Calculated properties

| compound | symmetry | case | method | remark | result |
|---|---|---|---|---|---|
| TeO₃ (tellurium trioxide) | P6₃22 | - | HSE06 | - | complexity factor of the electrons in HSE06 1; electron mass in HSE06, in the lightest direction 0.24 mₑ; electron mass in HSE06, in the heaviest direction 0.27 mₑ; assured complexity factor of the electrons in HSE06 1; assured density-of-states mass of the electrons in HSE06 0.26 mₑ |
| Ruddlesden-Popper Ba2SnO4 | I4/mmm | - | r²SCAN | - | bulk modulus 110 GPa |
| 1L-In2Se3-up/1L-HfSeS | - | - | r²SCAN+rVV10 | - | binding energy 13.3 meV/Å²; spacing 3.38 Å; interface dipole 0.00646 eV |
| fcc Ag(100) deposited on tetragonal MgF₂(100) | - | - | r²SCAN+rVV10 with HSE06 band edges | this method failed a lab check: a barrier's change between two metals on one substrate | electron barrier 2.36 eV; hole barrier 7.27 eV |
| Pm-3m LaCd(100) on Fm-3m CaO(100) | - | - | r²SCAN+rVV10 with HSE06 band edges | this method failed a lab check: a barrier's change between two metals on one substrate | electron barrier 2.38 eV; hole barrier 2.93 eV |
| KZr₂N₃ | P-3m1 | partner: Cu(001) | r²SCAN+rVV10 | - | work of adhesion to Cu(001) by r2SCAN+rVV10 0.74 J/m²; wetting ratio with Cu(001) by r2SCAN+rVV10 0.18; energy of the interface with Cu(001) by r2SCAN+rVV10 2.30 J/m² |
| tetragonal MgF₂(100)/cubic CeO₂(110) interface | - | - | r²SCAN+rVV10 with HSE06 band edges | - | valence offset (film less substrate) -3.65 eV; conduction offset (film less substrate) 2.50 eV |
| Ta2Mn3Ge | P63/mmc | - | r²SCAN | - | shear modulus 119 GPa; Young's modulus 292 GPa |
| P-3m1 MgBr2(0001) on Fm-3m Li2O(111) | - | - | r²SCAN+rVV10 | - | work of separation 0.211 J/m²; shortest distance across 2.85 Å; interface dipole -0.0851 eV |
| Pt(111) deposited on La₂SiO₅(100) (X1 oxyorthosilicate type) | - | - | r²SCAN+rVV10 | - | spacing 2.27 Å |
| β-Al₀.₂₅Ga₁.₇₅O₃–β-Al₁.₅Ga₀.₅O₃ heterointerface on β-AlGaO₃(001) | - | - | a dielectric-dependent hybrid + SOC | this method failed a lab check: barrier for holes | hole barrier from the first layer into the second 0.263 eV |
| In2Se3-tet on GeS | - | - | r²SCAN+rVV10 with HSE06 band edges | - | electron barrier from the lower sheet into the upper -0.894 eV |
| bcc Cs(100) deposited on cubic RbCaF₃(100) | - | - | r²SCAN+rVV10 with HSE06 band edges | this method failed a lab check: a barrier's change between two metals on one substrate | electron barrier 1.42 eV; hole barrier 7.29 eV |
| PdPt on top of a-ZrO₂ | - | - | r²SCAN | a learned potential made the glass; this method failed a lab check: effective work function on HfO₂ | effective work function 5.00 eV |
| Fm-3m SrS(100) on F-43m TiNiSn(110), fit 2 | - | - | r²SCAN+rVV10 | - | work of separation 0.809 J/m²; shortest distance across 2.42 Å; interface dipole -2.12 eV |
| cubic GaAs(110) grown on orthorhombic ScAlN₂(110) [wurtzite (10-10)] | - | - | r²SCAN+rVV10 | - | work of separation 1.06 J/m²; shortest distance across 1.92 Å; interface dipole 1.80 eV |